Computed values

According to r2SCAN+rVV10, the ligand transfer F* + HI → I* + HF, which hands I to a top In atom (originally bonded to 3 O and 3 F) on bixbyite-structure In2O3(111) fluorinated to 3.4 F per nm² (lateral cell area of 1.78 nm²) (remark: not checked against measurements) has a pre-reaction adsorption energy, negative for a bound state of -0.32 eV, an overall reaction energy, separated reactants to separated products of -0.63 eV, an energy of reaction from the isolated reactants to the adsorbed products, without desorption of -1.75 eV and an energy change on desorption of the gaseous product of 1.12 eV.
At the LDA level, wurtzite Al0.75Sc0.25N with Ga on 8.33% of the cation sites ((0001) film at +2% biaxial strain, one quasi-random Al32Sc12Ga4N48 cell, uniform polarization reversal through the layered hexagonal structure) shows a spontaneous polarisation along c, taken as half the switched charge of 104.3 μC cm⁻².
According to r2SCAN-D4//ωB97X-D3(BJ), the reactant complex of the gas-phase insertion Al(CH3)2Cl + SiH2 → Al(SiH2CH3)(CH3)Cl (singlet) (remark: not checked against measurements) has a ΔH_298 with respect to the isolated reactants of -133.9 kJ/mol.
According to harmonic transition-state theory on rev-vdW-DF2, the reaction H2O* + O* → 2 OH* on Si-terminated C49-TiSi2(021) (axes a < c < b) (remark: this method missed its lab check on barriers) has a log10(kf/s⁻¹) at 200 °C, per site at unit coverages of 12.3, a log10(kf/s⁻¹) at 300 °C, per site at unit coverages of 12.2, a log10(kf/s⁻¹) at 400 °C, per site at unit coverages of 12.1 and a base-10 logarithm of the per-site reverse rate constant in s⁻¹ at 300 °C and unit coverages of 4.9.
At the a collision-limit estimate on ωB97M(2)//PBE0-D3(BJ) level, the gas-phase reaction Ge(NHMe)4 → Ge(NHMe)3 + NHMe (remark: not checked against measurements) shows a log10 of the upper limit to the high-pressure-limit rate constant (s⁻¹) at 200 °C of -18.0, a log10 of the upper limit to the high-pressure-limit rate constant (s⁻¹) at 300 °C of -11.4 and a log10 of the upper limit to the high-pressure-limit rate constant (s⁻¹) at 400 °C of -6.8.
According to transition-state theory on optB88-vdW//r2SCAN+rVV10, the reaction [C4H9S]* + Ru(EtCp)2 → EtCp* + [C4H9S]Ru(EtCp) (Ru(EtCp)2 = bis(ethylcyclopentadienyl)ruthenium) at a full inhibitor layer of butanethiol (bound by BuSH + OH* → C4H9S* + H2O; 3.1 per nm²), less one molecule per cell, on OH-terminated amorphous Ta2O5 (4.7 OH nm⁻²) (in-plane cell area 1.27 nm², pressure of the gas 10 Pa) (remark: not checked against measurements; from a constrained structure, not a true saddle; one patch of a glass that a learned potential made; the products lie above the transition state; the slab has a lower form; with estimated vibrations) has a log10(k/s⁻¹) from the adsorbed state at 250 °C of -10.0.
At the RPBE level, the silicon–hydrogen complex (Si_{Ge}–H_{i}) in germanium-I (at the measured lattice, charge -1, C3v symmetry, local vibrational mode: the 2nd highest of 3, a bend or wag of H across its bond to Si, 2-fold degenerate) (remark: the cell may be too small) shows a harmonic frequency calculated in the 64-atom host supercell with one k-point of 785 cm^-1.
At the r2SCAN on HSE06 geometries level, Fe on Ti's site in rutile TiO2 in P42/mnm (charge +2, spin 2, about Cs symmetry, nucleus: O with 1 Fe at 1.85 Å and 2 Ti at 1.97 to 1.99 Å, 1.85 Å from the atom with the most spin) shows a ¹⁷O quadrupole coupling constant of -5.54 MHz and a spin density integrated over the atom's Voronoi cell of 0.019 electrons.
According to ωB97M-V without VV10//ωB97X-D3(BJ), gaseous TiCl4 (name: titanium tetrachloride) (remark: not checked against measurements) has a static isotropic electronic polarizability α_iso of 13.9 Å^3.
At the transition-state theory on r2SCAN+rVV10 level, the reaction [C5H7O2]* + Hf(NMe2)4 → NMe2* + [C5H7O2]Hf(NMe2)3* (Hf(NMe2)4 = tetrakis(dimethylamido)hafnium) at a full inhibitor layer of acetylacetone (enol) (bound by Hacac + OH* → C5H7O2* + H2O; 3.6 per nm²), less one molecule per cell, on amorphous Al2O3 with 7.2 OH per nm² (1.11 nm² cell, gas at 10 Pa) (remark: not checked against measurements; an unconfirmed saddle; one patch of a glass that a learned potential made; the product can fall back, so it assumes a further step that takes 1 s; the slab has a lower form; with estimated vibrations) shows a log10 of the net rate per site in s⁻¹ at 150 °C, for this reaction in the absence of competing ones of -27.9, a log10 of the net rate per site in s⁻¹ at 250 °C, for this reaction in the absence of competing ones of -25.8 and a log10 of the net rate per site in s⁻¹ at 350 °C, for this reaction in the absence of competing ones of -24.9.
According to r2SCAN with HSE06 band edges, a chlorine-on-fluorine substitution (Cl_{F}) in rhombohedral aluminium trifluoride (remark: the host's gap may be too narrow) has a (1+/0) donor level above the valence band of 2.44 eV and a (1+/0) donor level below the conduction band of 8.07 eV.
According to LAK ΔSCF on r2SCAN geometries, a Zn atom (neighbours O at 1.91, 1.93 and 2.04 Å; H at 1.70 Å; nearest metal Zn at 2.97 Å; 1.7 Å from the defect) at an O vacancy holding two H (charge +2; as one H on metal and a hydroxyl; the missing O was bonded to 3 In and 1 Zn; nearest metals Zn at 1.9 Å, In at 2.2 Å, In at 2.2 Å, In at 2.7 Å and Zn at 3.3 Å) in In-Zn-O in the amorphous phase (In:Zn at. ratio 1:1) (remark: not checked against measurements; a learned potential made the glass; the structure isn't a minimum in HSE06; without the cell's charged background, about 0.2 eV higher per unit of positive charge) has a Zn 2p binding energy relative to the average for zinc in the defect-free film of 0.42 eV.
At the optB88-vdW//rev-vdW-DF2 level, the reaction Mo(N(CH3)2)2* → Mo(CH3NCH2)(N(CH3)2)* + H* on Si-terminated Mo3Si(110) (remark: this method puts whole depositions too far uphill) shows a reaction energy for separately adsorbed reactants and products of 0.22 eV.
According to r2SCAN ΔSCF on HSE06 geometries, a Ga atom (bonded to 4 O at 1.77 to 2.08 Å; 5.0 Å from the defect's centre; 0.2 Å into the β-Ga2O3 from the interface) at an O vacancy with added H (charge +3; 4.6 Å into the β-Ga2O3 from the interface) in a stack of amorphous Al2O3 film on a β-Ga2O3(-201) substrate (remark: atoms' shifts narrowly missed their lab check; one small model of the interface; the glass has partly ordered; includes a wider rearrangement of the stack; atoms move off their sites; the passivant doesn't stay bonded at the defect) has a Ga 2p chemical shift relative to the same atom in the absence of the defect of 1.23 eV.
According to transition-state theory on r2SCAN-D4//PBE0-D3(BJ), the gas-phase reaction TaCl4(NiPr2) → TaCl4(NHiPr) + propene (remark: not checked against measurements) has a log10 of the first-order rate coefficient at the high-pressure limit, in s⁻¹, at 200 °C of -6.8, a log10 of the first-order rate coefficient at the high-pressure limit, in s⁻¹, at 300 °C of -3.1 and a log10 of the first-order rate coefficient at the high-pressure limit, in s⁻¹, at 400 °C of -0.5.
According to r2SCAN + T-matrix and Boltzmann transport, Ge on C's site in 3C-SiC in F-43m (neutral) (remark: this method missed its lab check; may not be converged in the phonon mesh; rough, as it's largely extrapolated to long waves) has a phononic thermal conductivity at 300 K with 1 × 10²¹ defects per cubic centimetre of 89.4 W/(m K).